When CoAl(BO3)2 [P2/c] is calculated with r²SCAN+U, the cell volume per atom is 7.9 A^3/atom.